First-principles data

rev-vdW-DF2 predicts that the band of the bend of OH bonded to Si (mixed with the Si-O stretch of OH bonded to Si; motion of the slab's own bonds; the 2nd highest in wavenumber of 3 such; one mode per cell) at the reacting site after the step Ge-O-H* + HfCl4 → Ge-O-HfCl3* + HCl (earlier: GeCl4 binds at O-H and loses Cl as HCl, then H2O replaces the grafted group's Cl with OH, releasing HCl (three times)) on (101) surface of α-cristobalite SiO₂ with 4.9 Q³ silanols/nm² (1.6 nm² cell) (remark: such values missed their lab check in r2SCAN+rVV10; the product may have lower forms) has a harmonic normal-mode frequency of 964 1/cm.